Simulation summary

unsupported (011) nanosheet comprising 8 cationic layers of orthorhombic Pca21-Hf0.5Zr0.5O2, polar axis: c, ordering: alternate Hf/Zr planes, surface substitution: O → NH, count on each face: 3 per 37 Å² cell by PBEsol on r2SCAN+rVV10 geometries (remark: not checked against measurements; includes the effect of the field from its faces' net charge; it may have no barrier to the lower form; rough, as the bare film leaves this phase; only metastable) -> ΔE_rxn of the bare slab with NH3, evolving H2O, per O exchanged for NH (negative if exothermic) 1.209 eV
unsupported (001) nanosheet comprising 6 cationic layers of orthorhombic Pca21-ZrO2, polar c axis, 1×2 supercell, 2 OH⁻ adsorbed on the positive surface and as many H⁺ on the negative surface per 53 Å² cell by one-shot HSE06 on r2SCAN+rVV10 orbitals and geometries (remark: not checked against measurements; rough, as the bare film leaves this phase) -> ΔE_rxn per pair of charges added to the faces (clean-slab reference, H2O consumed, exothermic if negative) -1.230 eV
unsupported (001) nanosheet comprising 6 cationic layers of orthorhombic Pca21-HfO2, polar axis along c, uptake of 1 H2O per face per 26 Å² cell, face polarity as cut by one-shot HSE06 on r2SCAN+rVV10 orbitals and geometries (remark: the same calculation in r2SCAN+rVV10 missed its lab check; the film left that phase as it relaxed, and what it became depends on the search; rough, as the bare film leaves this phase) -> adsorption energy per H2O relative to the bare film (negative if favorable) -1.141 eV